Computed values

DFT-r2SCAN gives La₂Lu(BO₃)₃ (P2₁/c) a heat of formation of -3.31 eV atom⁻¹.
r2SCAN+rVV10 predicts that HgMo3Se6 (P-6m2) has a magnetization M of 0.00 μ_B/atom.
PBEsol+U, of the electrons alone, at long wavelengths gives SmMn₂O₅ (Pbam) a n_max − n_min of 0.331 and an optical refractive index of 2.508.
DFT-r2SCAN predicts that LiAl₄O₅(OH)₃ (R3m) has an incompressibility of 137 GPa.